Simulation summary

NaGaSnS4 (space group I-4) was studied in PBEsol, where its electron band mass equals 0.36 mₑ. SrZrSi2O7 (space group Cmcm) was studied in PBEsol (remark: doubtful), where its electron band mass equals 1.29 mₑ. Within r2SCAN, Cs2Pb2Br3Cl3 (space group Cm) is found to have an electron band mass of 0.67 mₑ. yttrium niobate (space group C2/m) was studied in LDA, where its electron band mass equals 1.18 mₑ. Within rMS-RPBEl, CdHg2ZnS4 (space group Cm) is found to have an electron band mass of 0.09 mₑ. MgCd2ZnSe4 (space group Pm) was studied in TASK, where its electron band mass equals 0.19 mₑ. CsBiS2 (space group R3m) was studied in PBEsol, where its electron band mass equals 0.22 mₑ. Within r2SCAN, Cd5HgS2Te4 (space group P3m1) is found to have an electron band mass of 0.07 mₑ. Within r2SCAN+D3(BJ), ZnAl2Se2S2 (space group P2) is found to have an electron band mass of 0.28 mₑ. CaZn2As2 (space group P-3m1) (-3% biaxial strain in the (0001) plane) was studied in r2SCAN, where its electron band mass equals 0.31 mₑ. ZrSe2I2 (space group C2/m) was studied in optB88-vdW, where its electron band mass equals 0.96 mₑ. GaBAsSb (space group I212121) was studied in r2SCAN (remark: doubtful), where its electron band mass equals 0.29 mₑ. lithium calcium borate (space group P-1) was studied in r2SCAN, where its electron band mass equals 0.57 mₑ. Within r2SCAN, MnHfF6 (space group R-3) (remark: doubtful) is found to have an electron band mass of 1.81 mₑ. Cd2PbO4 (space group C2/m) was studied in PBEsol, where its electron band mass equals 0.83 mₑ. Measurements on Cd2PbO4 (amorphous) find an electron mass of 0.3 m_e. Within N12, Mg4PAsI2 (space group P2/m) (remark: doubtful) is found to have an electron band mass of 0.26 mₑ.